Simulation summary

- alpha-Mg3Bi2 [P-3m1]: vdW-DF-C09 min. optical phonon freq. at Γ (imag. as negative) 57.78 cm-1
- AlB3P4 [#12]: rVV10 computed energy band gap 0.00 eV